Formula; Symmetry; Method; Result
TiCuB; Cmcm; r2SCAN; "elastic constant (C44) 116 GPa; elastic constant (C55) 213 GPa; elastic constant (C66) 145 GPa"
monoclinic LaC; C2/m, No. 12; r²SCAN+rVV10; "elastic constant (C44) 0.9 GPa; elastic constant (C55) 12.1 GPa; elastic constant (C66) 11.8 GPa; elastic constant (C15) -1.9 GPa; elastic constant (C25) -4.5 GPa; elastic constant (C35) -1.5 GPa"